[GGA-PBEsol] Lu10O11(SeO3)4 (Aea2): mass density = 7.98 g/cm3
[r²SCAN] GdNdO3 (Cmc2_1) (remark: 4f moments left out): largest atomic magnetic moment = 6.85 μB, magnetic polarization J = 0.00 T, energy of the lowest non-ferromagnetic order relative to the ferromagnetic state = -2 meV per magnetic atom